Simulation summary

[LDA] Ba2Rh2Si3Ge3 (C2) (remark: doubtful: it includes the strain energy of another functional's geometry): excess enthalpy over a mechanical mixture of I4mm BaRhGe3 and I4mm BaRhSi3 = -4.004 meV per atom